r2SCAN gives YTaRu4SnGe (P4/mmm) a formation energy of -0.49 eV per atom.

Experiment gives Sb2Te3 (rhombohedral, R-3m) a formation enthalpy of -56.5 kJ/mol (298 K). r2SCAN+rVV10 predicts that Sb2Te3 (C2/m) has a formation energy of -0.13 eV per atom.

r2SCAN+U predicts that Ti₄O₅ (I4/m) has a formation energy of -2.90 eV per atom.

r2SCAN gives VTaCuO₆ (P2₁/c) a formation energy of -2.33 eV per atom.

r2SCAN gives Th2InN (P4/nmm) a formation energy of -0.99 eV per atom.

r2SCAN gives TeI2 (Pnnm) a formation energy of -0.05 eV per atom.

r2SCAN predicts that MgGeTeO₆ (P312) has a formation energy of -1.79 eV per atom.

r2SCAN gives NbSnBaRbO₆ (P6₃mc) a formation energy of -2.52 eV per atom.

r2SCAN gives PaFrO₃ (Pm-3m) a formation energy of -3.21 eV per atom.

r2SCAN+rVV10 predicts that BeGa2GeP4 (I-42m) has a formation energy of -0.42 eV per atom.

Experiment gives MgH2 (rutile, P42/mnm) a formation enthalpy of -75.3 kJ/mol. r2SCAN gives MgH₂ (Cmce) a formation energy of -0.19 eV per atom.

r2SCAN+rVV10 predicts that Pr₅BaP₄ (R-3m) has a formation energy of -1.38 eV per atom.

r2SCAN predicts that Al₆Ca₃LiO₁₂ (P6₃mc) has a formation energy of -3.09 eV per atom.

r2SCAN gives PbGdFeTiO6 (Pc) a formation energy of -2.60 eV per atom.

PBEsol predicts that Y₄BS₃ (Cmmm) has a formation energy of -1.73 eV per atom.

r2SCAN predicts that BeSiN₂ (P-42c) has a formation energy of -1.39 eV per atom.

r2SCAN gives Sn₄Sr₁₂OS₁₅ (I-43m) a formation energy of -1.97 eV per atom.

r2SCAN gives half-Heusler MgNaP a formation energy of -0.67 eV per atom.

r2SCAN gives Hf₇InCsO₁₆ (P1) a formation energy of -3.43 eV per atom.

r2SCAN gives Co₄Mn₂HfSc (P4/mmm) a formation energy of -0.28 eV per atom.

r2SCAN predicts that W₂ZrN₄ (Pbcn) has a formation energy of -1.13 eV per atom.

HSE06+D3 predicts that NOF₃ (Pnma) has a formation energy of -0.51 eV per atom.

r2SCAN+U predicts that Mo₂MnO₄ (Fd-3m) has a formation energy of -1.98 eV per atom.

r2SCAN predicts that Ga₂In₆Sr₃BaGe₁₅ (R3) has a formation energy of -0.28 eV per atom.